DFT results

formula & system & method & remark & QCC C_Q for In-115 [MHz] \\
\hline
melt-quenched amorphous InGaZnO$_4$ (quench rate 270 K/ps) & In atom (bonded to 6 O at 2.13 to 2.42 Å), pristine structure from quench run 4 & LAK on r2SCAN geometries & such values missed their lab check, which had only other elements; a learned potential made the glass & -172 \\